Calculated properties

r2SCAN gives cobalt substituted for silicon at the (114)[1-10] symmetrical tilt grain boundary in C11b-structured WSi<sub>2</sub> (substituting for Si 2.6 Å from the boundary plane, one solute atom per 0.82 nm²) (remark: not checked against measurements; may not be fully relaxed) a segregation energy relative to a substitutional site in bulk WSi<sub>2</sub> (negative = favorable segregation) of -0.73 eV.